DFT results

formula	space group	functional	result
orthorhombic LuCoB₄	No. 65	r²SCAN	rigidity modulus 187.5 GPa; modulus of elasticity 441 GPa
rhombohedral CsRbI₂	No. 166	GGA-PBE	ΔEf -1.54 eV per atom
tetragonal Y₅Mg₂H₈	No. 139	r²SCAN	ΔEf -0.65 eV per atom
triclinic Na₆Ni₅Mn₆O₂₁(O₂)	No. 1	r2SCAN+U	calculated density 4.16 g/cc; E_hull (compound itself excluded from the hull) 37 meV/atom